{"formula": "VAl2W3", "sg": "P4/mmm", "xc": "HSE06", "formation energy [eV/atom]": 0.13}
{"formula": "W10AgAu", "sg": "C2/m", "xc": "EAM (force field)", "lowest optical phonon at the zone centre (negative if imaginary) [cm⁻¹]": 78.31}
{"formula": "CuHf3Mg2", "sg": "P4/mmm", "xc": "PBEsol", "density of states within about 0.2 eV of the Fermi level [states/eV per atom]": 1.067, "elastic constant C11 [GPa]": 94.34, "elastic constant C12 [GPa]": 94.10, "elastic constant C13 [GPa]": 69.30, "elastic constant C33 [GPa]": 109.0, "elastic constant C44 [GPa]": 59.49}
{"formula": "Ba2WO5", "sg": "C2/c", "xc": "HSE06", "shear modulus (Hill average) [GPa]": 41.37, "Young's modulus (Hill average) [GPa]": 106.5, "highest zone-centre vibration of the computed cell [cm⁻¹]": 863.6, "Poisson's ratio (Hill average)": 0.287, "longitudinal speed of sound in a polycrystal [km/s]": 4.508, "transverse speed of sound in a polycrystal [km/s]": 2.463}
{"formula": "InLiCs2F6", "sg": "P-3m1", "case": "+2.25% shear strain between [11-20] and [0001]", "xc": "HSE06", "remark": "without LO-TO splitting", "highest zone-center phonon frequency [cm-1]": 500}
{"formula": "WO3 (tungsten trioxide)", "sg": "P-421m", "xc": "PBE0", "calculated band gap [eV]": 3.31, "experiment": "WO3 (phase not stated): band gap = 2.8 eV (indirect, approximate)"}
{"formula": "Al3Ga3Sb5As", "sg": "P3m1", "xc": "r2SCAN", "remark": "without LO-TO splitting", "highest zone-center phonon frequency [cm-1]": 334}
{"formula": "CsKTe", "sg": "R-3m", "xc": "HISS", "calculated band gap [eV]": 2.96}
{"formula": "Zn4STe3", "sg": "R3m", "xc": "optPBE-vdW", "volume [Å³/atom]": 27.5}
{"formula": "MgCdPb2P4", "sg": "I-4", "xc": "PBEsol", "lowest optical phonon at the zone centre (negative if imaginary) [cm⁻¹]": 51.55}
{"formula": "Mo2CaO4", "sg": "I41/amd", "case": "+1.2% uniaxial strain along [100]", "xc": "r2SCAN", "net magnetic moment [μB/atom]": 0.00}
{"formula": "YSi2", "sg": "P6/mmm", "case": "+3.6% uniaxial strain along [1-100], other dimensions held", "xc": "SevenNet-0 (machine-learned potential)", "lowest optical phonon at the zone centre (negative if imaginary) [cm⁻¹]": -36.59}
{"formula": "InAlSi2S6", "sg": "Cm", "case": "-1.2% uniaxial strain along [100]", "xc": "r2SCAN+D3(BJ)", "volume [Å³/atom]": 20.8}
{"formula": "paramontroseite vanadium dioxide", "sg": "Pnma", "case": "+3.6% shear strain between [001] and [100]", "xc": "PET-OMat-S (machine-learned potential)", "remark": "doubtful: it relaxed to a cell whose proportions differ from the given one's by over 8%; without LO-TO splitting", "highest zone-center phonon frequency [cm-1]": 784, "experiment": "unstrained VO2 (low-temperature phase, P21/c): highest zone-centre phonon = 710 cm⁻¹ (infrared-active, E perpendicular to a_m, infrared spectroscopy)"}
{"formula": "Sn2AgYS4", "sg": "P2/m", "xc": "r2SCAN", "formation energy [eV/atom]": -0.93}
{"formula": "Al2CoY", "sg": "Cmcm", "case": "+0.5% uniaxial strain along [100]", "xc": "PBEsol+DMFT", "calculated band gap [eV]": 0.00}